With PBEsol on HSE06 geometries, we obtain for a Zr_{Hf} center in monoclinic hafnia (charge -1, spin 1/2, about C1 symmetry, nucleus: O with 3 Hf at 2.12 to 2.24 Å and 1 Zr at 2.25 Å, 2.25 Å from the atom with the most spin) an isotropic hyperfine parameter a for ¹⁷O of 1.65 MHz, an anisotropic ¹⁷O hyperfine coupling constant b (A∥ = a + 2b) of -5.01 MHz and a ∫(ρ↑ − ρ↓) dV over the atom's Voronoi cell of 0.064 electrons.
With PBEsol on HSE06 geometries, we obtain for a Cr_{Si} center in low quartz (silicon dioxide) (charge +1, spin 1/2, about C2 symmetry, nucleus: O with 1 Si at 1.67 Å and 1 Cr at 1.68 Å, 1.68 Å from the atom with the most spin, mean of 2 alike) an isotropic hyperfine parameter a for ¹⁷O of 0.16 MHz, an anisotropic ¹⁷O hyperfine coupling constant b (A∥ = a + 2b) of -10.4 MHz, a ¹⁷O NQCC of -3.83 MHz and a ∫(ρ↑ − ρ↓) dV over the atom's Voronoi cell of 0.039 electrons.
Calculations on a Fe_{Al} center in alpha-aluminum oxide (charge 0, spin 5/2, about C3 symmetry, nucleus: O with 3 Al at 1.85 to 1.97 Å and 1 Fe at 2.07 Å, 2.07 Å from the atom with the most spin, mean of 3 alike) with r2SCAN on HSE06 geometries (remark: in a test radical the isotropic part was over 25% off the all-electron value) yield an isotropic hyperfine parameter a for ¹⁷O of -11.3 MHz and an anisotropic ¹⁷O hyperfine coupling constant b (A∥ = a + 2b) of -3.36 MHz.